diffusion of the pair of substitutional Si and a vacancy on Al sites along the Σ5 (310)[001] symmetric tilt grain boundary in CsCl-type IrAl
functional: r²SCAN
remark: not checked against measurements
energy change on moving the defect from bulk IrAl to the boundary (negative if energetically favourable): -0.25 eV